First-principles data

compound  system  functional  remark  bond distance of the new C-Ge bond in the product state [Å]
otherwise clean Si0.5Ge0.5(001)-2×1, strained to the lattice of Si (−2.0%)  reaction GaCH3* → Ga* + CH3* (decomposition of an adsorbed fragment; the group's CH3 moves to a surface Ge atom that is bonded to its site) bridging neighbouring atoms of two dimers in one row (Si and Si), 2.36 nm² cell  r²SCAN+rVV10  one random arrangement of the alloy; the reference surface relaxed to a lower form  1.96